{"compound": "Cl-terminated Si0.5Ge0.5(100)-(2×1) with one Cl per dimer atom", "system": "etch step (*Ge)2SiCl2 + HCl(g) → (*Ge)SiCl3 + *GeH (HCl breaking the Si-Ge back bond; once the site has reacted with 1 HCl), Si center, neighbors before reaction Cl (2.05 Å), Cl (2.07 Å), Ge (2.40 Å) and Ge (2.41 Å), scission of the 2.41 Å bond, 1.22 nm² cell", "method": "r2SCAN+rVV10", "remark": "includes the strain of a crowded layer; one random arrangement of the alloy", "ZPE correction to E_a (adsorbed state → TS) [eV]": -0.07, "ZPE correction to the transition-state energy relative to the separated reactants [eV]": -0.05, "zero-point energy correction to the adsorption energy prior to reaction [eV]": 0.02}
{"compound": "pair of neutral Ti and Zr atoms in vacuum", "system": "different orbitals for different spins, lowest state found", "method": "scalar-relativistic ωB97M-V", "remark": "unlike r2SCAN's", "number of unpaired electrons (n_α − n_β) at r = 0.3 Å": 0.00, "number of unpaired electrons (n_α − n_β) at r = 1.2 Å": 2, "number of unpaired electrons (n_α − n_β) at r = 1.3 Å": 2, "number of unpaired electrons (n_α − n_β) at r = 1.4 Å": 2, "number of unpaired electrons (n_α − n_β) at r = 1.5 Å": 2, "number of unpaired electrons (n_α − n_β) at r = 1.6 Å": 2}
{"compound": "interstitial H near the interface of nitrided SiO2 on 4H-SiC(11-20)", "system": "1.5 Å into the 4H-SiC from interface 2, bonded to 1 N at charge +1, bonded to 2 Si at charge -1", "method": "TASK", "remark": "one site in one model; its depth differs with its charge; the same calculation in HSE06 missed its lab check", "spacing of the (q/q−1) and (q+1/q) charge transition levels, U_eff = ε(q/q−1) − ε(q+1/q), at q = 0 [eV]": 0.04}
{"compound": "gas-phase reaction Rh(iPr-amd)(cod) → Rh(iPr-amd) + cod", "system": "cod: 1,5-cyclooctadiene, iPr-amd: N,N'-diisopropylacetamidinato", "method": "a collision-limit estimate on ωB97M-V//PBE0-D3(BJ)", "remark": "not checked against measurements; the functionals disagree widely; a ground state's spin is unsure", "log10 k_∞ (s⁻¹), upper bound, 200 °C": -16.0, "log10 k_∞ (s⁻¹), upper bound, 300 °C": -9.5, "log10 k_∞ (s⁻¹), upper bound, 400 °C": -5.0}
{"compound": "amorphous InGaZnO4 (cooled at 3 K/ps)", "system": "Zn atom (neighbours O at 1.88, 1.91, 2.08 and 2.39 Å; nearest metal Zn at 3.08 Å; 2.67 Å from the defect) at interstitial H (charge +1; as a hydroxyl; nearest metals Zn at 2.6 Å, Ga at 2.6 Å, Zn at 2.7 Å, In at 2.8 Å and In at 3.2 Å)", "method": "LAK on r2SCAN geometries", "remark": "such values missed their lab check; a learned potential made the glass; includes a lasting rearrangement of the glass; the sign means little, as η is near 1", "C_Q(⁶⁷Zn) [MHz]": 44.5, "asymmetry parameter of the nuclear quadrupole interaction": 0.86}
{"compound": "amorphous In-Ga-Zn oxide (In:Ga:Zn = 4:1:1)", "system": "In atom (bonded to 5 O; 3.77 Å from the defect) at an O vacancy holding one H (charge -1; as H on metal; the missing O was bonded to 3 In and 1 Zn; nearest metals Zn at 1.6 Å, In at 2.1 Å, In at 2.2 Å, In at 3.6 Å and In at 3.7 Å)", "method": "r²SCAN", "remark": "not checked against measurements; a learned potential made the glass; it may ionize in a larger cell; metals trap two of the electrons, and in HSE06 such forms are almost never as stable as charge +1; includes a lasting rearrangement of the glass; without the cell's charged background, about 0.2 eV higher per unit of positive charge; with the core hole its sign may differ", "initial-state indium 1s core-electron binding energy minus its mean value in the film without defects [eV]": 0.15, "In 1s binding energy shift in the initial-state approximation, relative to the same atom without the defect [eV]": -0.17}
{"compound": "gas-phase dissociative electron attachment e⁻ + GaMe3(NH3) → GaMe2(NH3)⁻ (as loosely held pieces) + CH3", "method": "CCSD(T)//ωB97X-D3(BJ)", "remark": "not checked against measurements", "E_th (thermochemical, 0 K) [eV]": 2.70}
{"compound": "RhCl(CO)2 adsorbed on the Rh (211) facet", "method": "rev-vdW-DF2", "remark": "this method missed its lab check; some starts fell apart, so it may be short-lived", "adsorption energy E_ads (negative = bound) [eV]": -4.38, "ΔE_f (vs. Rh(s), CH4(g), H2O(g), HCl(g), H2(g)) [eV]": 0.65}
{"compound": "Mg-doped monoclinic ZrO2 (P21/c) with Mg on 3.12% of cation sites and charge-compensating vacancies on 1.56% of O sites", "system": "polar-phase (001) in-plane lattice, ε_∥ = -1%, this phase in its lowest-energy epitaxial orientation, single quasirandom Zr31MgO63 supercell", "method": "GGA-PBEsol", "remark": "not checked against measurements", "total energy relative to the ferroelectric orthorhombic (Pca2_1) film [meV per formula unit]": -40.9}
{"compound": "ytterbium-doped wurtzite AlN (25% of cation sites)", "system": "cell relaxed to zero stress, single Al36Yb12N48 SQS, all units switched together via the layered hexagonal phase", "method": "r²SCAN", "remark": "the same calculation in r2SCAN+rVV10 missed its lab check; real films switch at far lower fields", "intrinsic coercive field from max. dE/dP along the path, forward switching [MV/cm]": 25.6, "ideal coercive field from the steepest point of the switching energy profile, backward [MV/cm]": 23.7}
{"compound": "clean C54-TiSi2(001) surface", "system": "MoCl5 adsorbed on a full inhibitor layer of (dimethylamino)trimethylsilane (bound by SiMe3(NMe2) → SiC3H9* + C2H6N*; 1.3 per nm²), less one molecule per cell,, 1.57 nm² surface unit cell", "method": "r2SCAN+rVV10", "remark": "not checked against measurements; the inhibitors move aside, over an unknown barrier; the slab has a lower form", "energy of molecular adsorption, with negative values meaning bound [eV]": -7.63}
{"compound": "clean (0001) surface of ruthenium", "system": "reaction [C5H5N]* + Ru(chd)(CO)3 → [C5H5N]Ru(chd)(CO)2* + CO (Ru(chd)(CO)3 = tricarbonyl(1,3-cyclohexadiene)ruthenium) at a full inhibitor layer of pyridine (bound by pyridine → pyridine*; 2.5 per nm²), 1.57 nm² surface unit cell", "method": "optB88-vdW//r2SCAN+rVV10", "remark": "not checked against measurements", "apparent barrier (transition state vs. separated reactants) [eV]": 0.87, "ΔE‡ (from the adsorbed state) [eV]": 1.65, "reaction energy with the products still adsorbed, referenced to the separated reactants [eV]": 0.43, "reaction energy from the separated reactants to the separated products [eV]": 0.63}